Calculated properties

La2MgZnS5 (Cmc21) by DFT-r2SCAN => one-dimensional rms displacement of La atoms at 298 K 0.084 angstrom, one-dimensional rms displacement of Mg atoms at 298 K 0.102 angstrom, one-dimensional rms displacement of Zn atoms at 298 K 0.103 angstrom, one-dimensional rms displacement of S atoms at 298 K 0.088 angstrom
Ba2YFeO5 (P21/c) by r2SCAN+U => one-dimensional rms displacement of Ba atoms at 298 K 0.097 angstrom, one-dimensional rms displacement of Y atoms at 298 K 0.073 angstrom, one-dimensional rms displacement of Fe atoms at 298 K 0.072 angstrom, one-dimensional rms displacement of O atoms at 298 K 0.108 angstrom
Ca<sub>2</sub>Ru<sub>2</sub>O<sub>7</sub> (Ima2, no. 46) by DFT-r2SCAN => one-dimensional rms displacement of Ca atoms at 298 K 0.107 angstrom, one-dimensional rms displacement of Ru atoms at 298 K 0.056 angstrom, one-dimensional rms displacement of O atoms at 298 K 0.087 angstrom
Sr2YFeO5 (Cmc21) by r2SCAN+U => one-dimensional rms displacement of Sr atoms at 298 K 0.084 angstrom, one-dimensional rms displacement of Y atoms at 298 K 0.070 angstrom, one-dimensional rms displacement of Fe atoms at 298 K 0.073 angstrom, one-dimensional rms displacement of O atoms at 298 K 0.088 angstrom
LiSr<sub>3</sub>OsO<sub>6</sub> (R-3c, no. 167) by DFT-r2SCAN => one-dimensional rms displacement of Li atoms at 298 K 0.154 angstrom, one-dimensional rms displacement of Sr atoms at 298 K 0.076 angstrom, one-dimensional rms displacement of Os atoms at 298 K 0.058 angstrom, one-dimensional rms displacement of O atoms at 298 K 0.089 angstrom
BiSF (Pnma) by r2SCAN+rVV10 => one-dimensional rms displacement of Bi atoms at 298 K 0.112 angstrom, one-dimensional rms displacement of S atoms at 298 K 0.093 angstrom, one-dimensional rms displacement of F atoms at 298 K 0.116 angstrom
köttigite (Zn<sub>3</sub>(AsO<sub>4</sub>)<sub>2</sub>·8H<sub>2</sub>O) by r2SCAN+rVV10 => one-dimensional rms displacement of Zn atoms at 298 K 0.094 angstrom, one-dimensional rms displacement of H atoms at 298 K 0.163 angstrom, one-dimensional rms displacement of As atoms at 298 K 0.078 angstrom, one-dimensional rms displacement of O atoms at 298 K 0.107 angstrom
Tl<sub>6</sub>SCl<sub>4</sub> (P4/mnc, no. 128) by r2SCAN+rVV10 => one-dimensional rms displacement of Tl atoms at 298 K 0.176 angstrom, one-dimensional rms displacement of S atoms at 298 K 0.133 angstrom, one-dimensional rms displacement of Cl atoms at 298 K 0.174 angstrom
Hf2ZrC2 (R-3m) by DFT-r2SCAN => one-dimensional rms displacement of Hf atoms at 298 K 0.059 angstrom, one-dimensional rms displacement of Zr atoms at 298 K 0.056 angstrom, one-dimensional rms displacement of C atoms at 298 K 0.067 angstrom
In2AlMoO6 (R3) by r2SCAN+U => one-dimensional rms displacement of In atoms at 298 K 0.062 angstrom, one-dimensional rms displacement of Al atoms at 298 K 0.062 angstrom, one-dimensional rms displacement of Mo atoms at 298 K 0.054 angstrom, one-dimensional rms displacement of O atoms at 298 K 0.070 angstrom
SiTe<sub>2</sub> (Ibam, no. 72) by r2SCAN+rVV10 => one-dimensional rms displacement of Si atoms at 298 K 0.149 angstrom, one-dimensional rms displacement of Te atoms at 298 K 0.164 angstrom
K<sub>3</sub>B<sub>6</sub>O<sub>10</sub>Br (R3m, no. 160) by DFT-r2SCAN => one-dimensional rms displacement of K atoms at 298 K 0.123 angstrom, one-dimensional rms displacement of B atoms at 298 K 0.082 angstrom, one-dimensional rms displacement of O atoms at 298 K 0.097 angstrom, one-dimensional rms displacement of Br atoms at 298 K 0.141 angstrom
Na2MgSiO4 (Pna21) by DFT-r2SCAN => one-dimensional rms displacement of Na atoms at 298 K 0.127 angstrom, one-dimensional rms displacement of Mg atoms at 298 K 0.086 angstrom, one-dimensional rms displacement of Si atoms at 298 K 0.077 angstrom, one-dimensional rms displacement of O atoms at 298 K 0.104 angstrom
Mg<sub>3</sub>ZnO<sub>4</sub> (P-43m, no. 215) by DFT-r2SCAN => one-dimensional rms displacement of Mg atoms at 298 K 0.077 angstrom, one-dimensional rms displacement of Zn atoms at 298 K 0.080 angstrom, one-dimensional rms displacement of O atoms at 298 K 0.079 angstrom
AuAsSe (Pca2<sub>1</sub>, no. 29) by r2SCAN+rVV10 => one-dimensional rms displacement of Au atoms at 298 K 0.113 angstrom, one-dimensional rms displacement of As atoms at 298 K 0.109 angstrom, one-dimensional rms displacement of Se atoms at 298 K 0.111 angstrom
SrAl<sub>2</sub>(PO<sub>4</sub>)<sub>2</sub>F<sub>2</sub> (P2<sub>1</sub>2<sub>1</sub>2<sub>1</sub>, no. 19) by DFT-r2SCAN => one-dimensional rms displacement of Sr atoms at 298 K 0.107 angstrom, one-dimensional rms displacement of Al atoms at 298 K 0.063 angstrom, one-dimensional rms displacement of P atoms at 298 K 0.059 angstrom, one-dimensional rms displacement of O atoms at 298 K 0.080 angstrom, one-dimensional rms displacement of F atoms at 298 K 0.086 angstrom
Mn4Al3 (C2/m) by DFT-r2SCAN => one-dimensional rms displacement of Mn atoms at 298 K 0.080 angstrom, one-dimensional rms displacement of Al atoms at 298 K 0.082 angstrom
CuNiAuO<sub>4</sub> (Imma, no. 74) by r2SCAN+U => one-dimensional rms displacement of Cu atoms at 298 K 0.090 angstrom, one-dimensional rms displacement of Ni atoms at 298 K 0.072 angstrom, one-dimensional rms displacement of Au atoms at 298 K 0.061 angstrom, one-dimensional rms displacement of O atoms at 298 K 0.083 angstrom
rutile FeF<sub>2</sub> by r2SCAN+U => one-dimensional rms displacement of Fe atoms at 298 K 0.084 angstrom, one-dimensional rms displacement of F atoms at 298 K 0.111 angstrom
Cu<sub>6</sub>GeMoS<sub>8</sub> (P6<sub>3</sub>mc, no. 186) by DFT-r2SCAN => one-dimensional rms displacement of Cu atoms at 298 K 0.113 angstrom, one-dimensional rms displacement of Ge atoms at 298 K 0.084 angstrom, one-dimensional rms displacement of Mo atoms at 298 K 0.080 angstrom, one-dimensional rms displacement of S atoms at 298 K 0.094 angstrom
BaZn (Pm-3m) by DFT-r2SCAN => one-dimensional rms displacement of Ba atoms at 298 K 0.133 angstrom, one-dimensional rms displacement of Zn atoms at 298 K 0.169 angstrom
BiCu<sub>2</sub>O<sub>2</sub>(AsO<sub>4</sub>) (Pnma, no. 62) by DFT-r2SCAN => one-dimensional rms displacement of Bi atoms at 298 K 0.084 angstrom, one-dimensional rms displacement of Cu atoms at 298 K 0.085 angstrom, one-dimensional rms displacement of As atoms at 298 K 0.074 angstrom, one-dimensional rms displacement of O atoms at 298 K 0.098 angstrom
Sr<sub>2</sub>CaBN<sub>3</sub> (P4/mmm, no. 123) by DFT-r2SCAN => one-dimensional rms displacement of Sr atoms at 298 K 0.086 angstrom, one-dimensional rms displacement of Ca atoms at 298 K 0.115 angstrom, one-dimensional rms displacement of B atoms at 298 K 0.111 angstrom, one-dimensional rms displacement of N atoms at 298 K 0.122 angstrom
MnIr<sub>3</sub> (Pm-3m, no. 221) by DFT-r2SCAN => one-dimensional rms displacement of Mn atoms at 298 K 0.059 angstrom, one-dimensional rms displacement of Ir atoms at 298 K 0.054 angstrom
CaHfWO<sub>6</sub> (P-31c, no. 163) by DFT-r2SCAN => one-dimensional rms displacement of Ca atoms at 298 K 0.089 angstrom, one-dimensional rms displacement of Hf atoms at 298 K 0.084 angstrom, one-dimensional rms displacement of W atoms at 298 K 0.074 angstrom, one-dimensional rms displacement of O atoms at 298 K 0.088 angstrom
RbNa<sub>5</sub>Be<sub>8</sub>O<sub>11</sub> (P-1, no. 2) by DFT-r2SCAN => one-dimensional rms displacement of Rb atoms at 298 K 0.117 angstrom, one-dimensional rms displacement of Na atoms at 298 K 0.138 angstrom, one-dimensional rms displacement of Be atoms at 298 K 0.087 angstrom, one-dimensional rms displacement of O atoms at 298 K 0.094 angstrom
LiCdPO4 (Pna21) by DFT-r2SCAN => one-dimensional rms displacement of Li atoms at 298 K 0.149 angstrom, one-dimensional rms displacement of Cd atoms at 298 K 0.087 angstrom, one-dimensional rms displacement of P atoms at 298 K 0.078 angstrom, one-dimensional rms displacement of O atoms at 298 K 0.099 angstrom
BaGa2O4 (P63) by DFT-r2SCAN => one-dimensional rms displacement of Ba atoms at 298 K 0.097 angstrom, one-dimensional rms displacement of Ga atoms at 298 K 0.080 angstrom, one-dimensional rms displacement of O atoms at 298 K 0.114 angstrom
Na2ThF6 (P321) by DFT-r2SCAN => one-dimensional rms displacement of Na atoms at 298 K 0.162 angstrom, one-dimensional rms displacement of Th atoms at 298 K 0.085 angstrom, one-dimensional rms displacement of F atoms at 298 K 0.127 angstrom
Ga<sub>2</sub>Te<sub>5</sub> (Cmc2<sub>1</sub>, no. 36) by r2SCAN+rVV10 => one-dimensional rms displacement of Ga atoms at 298 K 0.133 angstrom, one-dimensional rms displacement of Te atoms at 298 K 0.128 angstrom
KGa<sub>2</sub>Cl<sub>7</sub> (Pna2<sub>1</sub>, no. 33) by r2SCAN+rVV10 => one-dimensional rms displacement of K atoms at 298 K 0.228 angstrom, one-dimensional rms displacement of Ga atoms at 298 K 0.163 angstrom, one-dimensional rms displacement of Cl atoms at 298 K 0.194 angstrom
α-NaFeO2-type KCeS<sub>2</sub> by r2SCAN+rVV10 => one-dimensional rms displacement of K atoms at 298 K 0.122 angstrom, one-dimensional rms displacement of Ce atoms at 298 K 0.086 angstrom, one-dimensional rms displacement of S atoms at 298 K 0.096 angstrom